Calculated properties

compound; case; method; remark; reaction energy for chemisorption from the gas, with reaction at the surface (negative = exothermic) [eV]
SiH2(NHtBu)2 adsorbed on hydroxylated rutile SnO2(110), with 4.7 terminal OH and 4.7 bridging OH per nm²; coverage 0.58 per nm², reacted: its Si on 1 O, rearranged, and in the adsorbate 1 Si-H bond opened and 1 N-H bond formed, and in the surface 1 O-H bond opened and 1 O-H bond formed; rev-vdW-DF2//r²SCAN+rVV10; "not checked against measurements; electrons probably enter the slab's conduction band, so it's sensitive to the cell and method; depends on the slab's thickness; other products may be lower"; -2.65
AlEt3 adsorbed on Si0.5Ge0.5(100)-(2×1), with one Cl on each dimer atom; coverage 0.82 per nm², reacted: split into AlC4H10Cl (with Cl from the surface, unbound) and C2H5 (on Si), 1 Al-C bond opened; r²SCAN+rVV10; "not checked against measurements; one random arrangement of the alloy; counts from the monomer, though the vapour can be largely dimers; other products may be lower"; -1.85
H2O2 adsorbed on bare Ta(110); coverage 0.81 per nm², reacted: split into 2 × OH (on Ta), 1 O-O bond opened; RPBE; the same calculation in r2SCAN+rVV10 missed its lab check; -6.63
hexafluorobutadiene adsorbed on Si(100)-(2×1), with one F on each dimer atom; coverage 0.85 per nm², reacted: split into C4F5 (on Si) and F (on Si), 1 C-F bond opened; r²SCAN+rVV10; "not checked against measurements; other products may be lower"; -3.00
HBr adsorbed on bare Ni(100); coverage 1.04 per nm², reacted: split into Br (on Ni) and H (on Ni), 1 Br-H bond opened; vdW-DF2; "the same calculation in r2SCAN+rVV10 missed its lab check; other products may be lower"; -1.71
SiHMe3 adsorbed on bare θ-TaN(0001), ending in Ta; coverage 1.12 per nm², reacted: split into SiC3H9 (on Ta) and H (on Ta), 1 Si-H bond opened; vdW-DF2; "the same calculation in r2SCAN+rVV10 missed its lab check; the surface is metastable, as it has a lower form; other products may be lower"; -1.71
AlMe2(OiPr) adsorbed on bare β-Ga2O3(010); coverage 0.73 per nm², reacted: split into AlC4H10O (on Ga and O) and CH3 (on Ga), 1 Al-C bond opened; r²SCAN+rVV10; "not checked against measurements; counts from the monomer, though the vapour can be largely dimers; the surface is metastable, as it has a lower form; other products may be lower"; -6.47
Hf(NEtMe)4 adsorbed on bare TiN(111), ending in Ti; coverage 0.68 per nm², reacted: split into HfC12H29N4 (on Ti) and 3 × H (on Ti), 4 C-H bonds opened and 1 Hf-H bond formed; rev-vdW-DF2; "the same calculation in r2SCAN+rVV10 missed its lab check; other products may be lower"; -8.55
ClF3 adsorbed on W(110), with half a layer of O in threefold hollows (2×1); coverage 0.88 per nm², reacted: split into Cl (on W) and 3 × F (on W), 3 Cl-F bonds opened; vdW-DF2; not checked against measurements; -10.94
Cl2 on the clean bixbyite Y2O3(111) surface; coverage 0.52 per nm², reacted: split into Cl (on O) and Cl (on Y), 1 Cl-Cl bond opened; RPBE-D3//r²SCAN+rVV10; "not checked against measurements; other products may be lower"; -2.35
OH over a complete fcc-hollow H adlayer on Co(0001); coverage 1.19 per nm², reacted: OH2 (with H from the surface, unbound); rev-vdW-DF2; "not checked against measurements; other products may be lower"; -2.85
SiHCl3 adsorbed on bare bixbyite In2O3(111); coverage 0.56 per nm², reacted: split into SiHCl2 (on O) and Cl (on In), 1 Si-Cl bond opened; RPBE-D3//r²SCAN+rVV10; "not checked against measurements; other products may be lower"; -2.57
PH3 on an otherwise clean Nb(110) surface; coverage 0.81 per nm², reacted: split into P (on Nb) and 3 × H (on Nb), 3 P-H bonds opened; r²SCAN+rVV10; "this method missed its lab check; other products may be lower"; -4.88
EtSH adsorbed on bare TiC(100); coverage 0.82 per nm², reacted: split into C2H5S (on C and Ti) and H (on C), 1 S-H bond opened; rev-vdW-DF2; "the same calculation in r2SCAN+rVV10 missed its lab check; other products may be lower"; -1.46
acetic acid adsorbed on bare Ge(111), with adatoms and rest atoms (2×2); coverage 0.60 per nm², reacted: 1 of its O on 1 Ge, 1 of its C on 1 Ge, inserted into a surface bond, and in the surface 1 Ge-Ge bond opened; rev-vdW-DF2//r²SCAN+rVV10; "the same calculation in r2SCAN+rVV10 missed its lab check; other products may be lower"; -0.31
NH2 on GaAs(100)-(2×2) whose top layer is As dimers, each capped by one H; coverage 0.78 per nm², reacted: NH3 (with H from the surface, unbound); rev-vdW-DF2//r²SCAN+rVV10; "not checked against measurements; other products may be lower"; -2.18
HNMe2 adsorbed on hydroxylated α-Al2O3(0001), with 5.1 terminal OH and 5.1 bridging OH per nm²; coverage 0.73 per nm², reacted: C2H8N (with H from the surface, unbound); HSE06-D3//r²SCAN+rVV10; "not checked against measurements; other products may be lower"; -1.97
atomic N adsorbed on AlN(10-10), with one NH2 on each top Al and one H on each top N; coverage 1.08 per nm², reacted: N2H2 (with NH2 from the surface, on Al); RPBE-D3//r²SCAN+rVV10; "not checked against measurements; other products may be lower"; -2.67
acetylacetone (enol) adsorbed on hydroxylated monoclinic ZrO2(001), with 7.5 bridging OH per nm²; coverage 0.93 per nm², reacted: split into C5H7O2 (on Zr) and H (on O), 1 O-H bond opened; r²SCAN+rVV10; "not checked against measurements; other products may be lower"; -1.31
hexafluorobutadiene adsorbed on GaN(0001), with OH on three in four of the top Ga atoms and H2O on the rest; coverage 0.95 per nm², reacted: split into C4H2OF5 (with H2O from the surface, on O) and F (on Ga), 1 C-F bond opened; HSE06-D3//r²SCAN+rVV10; "not checked against measurements; the slab has an unscreened polarization field; the surface is metastable, as it has a lower form; other products may be lower"; -2.72
AlEt3 adsorbed on fluorinated rutile TiO2(110), with 5.2 terminal F and 5.2 bridging F per nm²; coverage 0.87 per nm², reacted: split into AlC2H5 (on F and O) and C4H10 (unbound), 2 Al-C bonds opened and 1 C-C bond formed; rev-vdW-DF2//r²SCAN+rVV10; "not checked against measurements; depends on the slab's thickness; counts from the monomer, though the vapour can be largely dimers; the surface is metastable, as it has a lower form; other products may be lower"; -5.01
CO on non-crystalline Si3N4 with surface densities of 4.3 F and 4.3 NH per nm²; coverage 0.86 per nm², reacted: its C on 1 N and 1 Si, inserted into a surface bond, and in the surface 1 Si-N bond opened; r²SCAN+rVV10; "not checked against measurements; one small patch, and a learned potential made the glass; the surface is metastable, as it has a lower form; other products may be lower"; -0.55
SiH2(NEt2)2 adsorbed on bare Cu2O(111); coverage 0.81 per nm², reacted: split into SiC8H21N2 (on Cu and O) and H (on Cu), 1 Si-H bond opened; r²SCAN+rVV10; "not checked against measurements; other products may be lower"; -3.21
CF2 adsorbate on non-crystalline Ta2O5 with an areal density of 4.7 OH groups per nm²; coverage 0.79 per nm², reacted: CHF2 (with H from the surface, on O); ωB97M-V//r²SCAN+rVV10; "not checked against measurements; one small patch, and a learned potential made the glass; the surface is metastable, as it has a lower form; other products may be lower"; -3.18